| Compound | Space group | Case | Functional | Remark | Calculated Eg [eV] |
|---|---|---|---|---|---|
| SrTaPt | No. 129 | - | r²SCAN | - | 0.0 |
| ordered RbNa0.5Li0.5Se | No. 115 | - | WC | - | 2.2 |
| V3Li | Cmmm | - | MS-B86bl | - | 0.0 |
| HfPtSSe3 | No. 156 | (0001) in-plane biaxial strain of +4.5% | HSE06+D3 | - | 0.9 |
| OsGaIn | No. 107 | keeping the OsGaAl lattice | mTASK | - | 0.0 |
| HgGaAlTe4 | No. 82 | - | HISS | - | 2.1 |
| Sr3CoO6 | C2/m | on the lattice of Ba3CoO6 | HSE | doubtful | 0.4 |
| In2Te | R-3m | at 6 GPa | HISS+SOC | - | 0.0 |
| GaSiCN | P3m1 | on the lattice of AlSiCN | HSE | - | 4.4 |
| AuAg2Zn | No. 119 | - | TM | - | 0.0 |
| ordered Zr1.5Ti1.5Te2 | No. 38 | - | HSE06+D3(BJ) | - | 0.0 |
| Hf4AlC2Se | No. 187 | - | GGA-PBEsol | - | 0.0 |
| ScMn3Pb2 | P-3m1 | - | PBEsol+SOC | not the ground state | 0.0 |
| CuS | P63mc | - | HISS+SOC | - | 0.0 |
| ordered Cs0.25Rb0.25Li0.5Cl | No. 38 | - | DD-RSH-CAM | - | 8.9 |
| ordered Ba0.25Sr0.25Ca0.5O | No. 123 | - | r2SCAN+D3(BJ)-ATM | - | 2.8 |
| SrZnTeO5 | No. 15 | - | AM05+U | - | 2.0 |
| Sc2ZrAgCu2Al3 | No. 38 | - | r2SCAN+SOC | - | 0.0 |
| ScTaO4 (scandium orthotantalate) | No. 15 | keeping the LuTaO4 lattice | HSE | - | 5.3 |
| ordered AlP0.4As0.6 | No. 8 | - | HSE | - | 2.1 |
| CdZrZn | No. 129 | - | HSE | - | 0.0 |
| In3Pt2 | No. 12 | - | HSE | - | 0.0 |
| CdSiF6 | No. 148 | (10-10)-plane biaxial strain: +2%, cell clamped out of plane | r²SCAN | - | 5.9 |
| PtAg3 | No. 221 | uniaxial strain ε = +3% along [111] | HSEsol | - | 0.0 |